First-principles data

Compound; Symmetry; Case; Functional; Remark; Result
PtSeTe (112̄0); #156; 5.9-Å-thick slab; rev-vdW-DF2; -; near-Fermi-level density of states (DOS, window half-width ≈ 0.2 eV) 0.346 states/eV per atom
WMo₂ (010); #69; 11.1-Å-thick slab; GGA-PBEsol; -; near-Fermi-level density of states (DOS, window half-width ≈ 0.2 eV) 0.778 states/eV per atom
orthorhombic palladium monosilicide (001); -; 12.4-Å-thick slab; rev-vdW-DF2; -; near-Fermi-level density of states (DOS, window half-width ≈ 0.2 eV) 0.475 states/eV per atom
Mn2P2S3Te3; Cm; sheet, 1 layer; GGA-PBE; -; "near-Fermi-level density of states (DOS, window half-width ≈ 0.2 eV) 0.311 states/eV per atom; spin polarization near EF 38.48 %; largest local spin magnetic moment μ_spin 4.411 μ_B"
CoAuIn₂Al₂ (112̄0); #166; 4.2-Å-thick slab; r2SCAN meta-GGA; -; near-Fermi-level density of states (DOS, window half-width ≈ 0.2 eV) 0.597 states/eV per atom
TiWRu₂ (110); #123; 10.4-Å-thick slab; GGA-PBEsol; -; near-Fermi-level density of states (DOS, window half-width ≈ 0.2 eV) 0.961 states/eV per atom
HfSeTe; P3m1; -; DFT-LDA; -; near-Fermi-level density of states (DOS, window half-width ≈ 0.2 eV) 0.227 states/eV per atom
YScCl₂; #10; two-dimensional crystal, 2-layer; PBE+D3(BJ); -; near-Fermi-level density of states (DOS, window half-width ≈ 0.2 eV) 1.090 states/eV per atom
columbium; #229; -; DFT-LDA; -; "near-Fermi-level density of states (DOS, window half-width ≈ 0.2 eV) 1.535 states/eV per atom; average band velocity magnitude at EF 5.549 10⁵ m/s"
AuCu3-type YIn₃ (111); -; 5.4-Å-thick slab; GGA-PBE; doubtful; near-Fermi-level density of states (DOS, window half-width ≈ 0.2 eV) 0.725 states/eV per atom
Nb₄As₃P (010); #8; 5.1-Å-thick slab; GGA-PBEsol; -; near-Fermi-level density of states (DOS, window half-width ≈ 0.2 eV) 0.830 states/eV per atom
AuIn₄ (100); #12; 9.2-Å-thick slab; r²SCAN+rVV10; -; near-Fermi-level density of states (DOS, window half-width ≈ 0.2 eV) 0.407 states/eV per atom
Ta₂WMo₂; #12; -; r2SCAN meta-GGA; -; near-Fermi-level density of states (DOS, window half-width ≈ 0.2 eV) 0.482 states/eV per atom
1T-niobium(IV) sulfide; #164; two-dimensional crystal, thickness 1 layer; optB88-vdW; -; near-Fermi-level density of states (DOS, window half-width ≈ 0.2 eV) 0.614 states/eV per atom
Cu2Al3; C2/m; (010) surface, 17.5 Å film; PBE+D3(BJ); -; near-Fermi-level density of states (DOS, window half-width ≈ 0.2 eV) 0.337 states/eV per atom
B2 cobalt monoaluminide (110); #221; 9.9-Å-thick slab; r2SCAN meta-GGA; -; near-Fermi-level density of states (DOS, window half-width ≈ 0.2 eV) 0.502 states/eV per atom
RuIrSi2; P4/mmm; (110) surface, 19.0 Å film; r²SCAN+SOC; -; near-Fermi-level density of states (DOS, window half-width ≈ 0.2 eV) 0.399 states/eV per atom
MgAl₂Si₂; -; (112̄0) thin film, thickness ≈ 8 Å, indices referred to the ordered cell, Sn substituted for the outermost Al; GGA-PBE; -; near-Fermi-level density of states (DOS, window half-width ≈ 0.2 eV) 0.295 states/eV per atom
CoWP (001); #62; 10.0-Å-thick slab; r²SCAN+rVV10; -; near-Fermi-level density of states (DOS, window half-width ≈ 0.2 eV) 0.571 states/eV per atom
Pt₃SSe₅; #8; -; PBE+D3(BJ); -; near-Fermi-level density of states (DOS, window half-width ≈ 0.2 eV) 0.208 states/eV per atom
NbB; -; (001) film, about 8 Å thick, with Mo for the outermost Nb; GGA-PBE; -; near-Fermi-level density of states (DOS, window half-width ≈ 0.2 eV) 0.610 states/eV per atom
rutile vanadium(IV) oxide; -; -; GGA-PBEsol; -; "near-Fermi-level density of states (DOS, window half-width ≈ 0.2 eV) 0.502 states/eV per atom; spin polarization near EF 82.87 %; largest local spin magnetic moment μ_spin 1.015 μ_B"
B20 NiSi; P213; (001) surface, 6.8 Å film; r2SCAN meta-GGA; -; near-Fermi-level density of states (DOS, window half-width ≈ 0.2 eV) 0.367 states/eV per atom
beta-strontium disilicide (100); #141; 8.8-Å-thick slab; optB88-vdW; doubtful; near-Fermi-level density of states (DOS, window half-width ≈ 0.2 eV) 0.460 states/eV per atom